Sr3Al2MoO9 (space group P-3m1, trigonal) by DFT-LDA (remark: doubtful: it includes the strain energy of another functional's geometry) => formation energy -3.2 eV/atom
GeSn3O8 (space group Pmmm, orthorhombic), lattice fixed to that of HfSn3O8 by DFT-LDA (remark: doubtful: the gap is so narrow that the bands may be crossed or inverted) => calculated smallest direct gap 0.048 eV
Si3Ge7 (space group R3m), +2% biaxial strain in the (0001) plane, other dimensions held by DFT (PBEsol) => strain energy per atom 10.14 meV/atom, mean in-plane stress σ∥ (positive = tensile) 3.537 GPa
Hg2SeTe (space group I-42d, tetragonal) by HSE06 hybrid DFT => formation energy -0.3 eV/atom